Simulation summary

PET-OMAD-S (machine-learned potential) gives TiPtCu₂ in I4/mmm a lowest zone-center optical phonon frequency (negative if imaginary) of 143.7 cm⁻¹.
PET-OMat-S (machine-learned potential) gives TaNbSi₂As₂ in P4mm a lowest zone-center optical phonon frequency (negative if imaginary) of 113.5 cm⁻¹.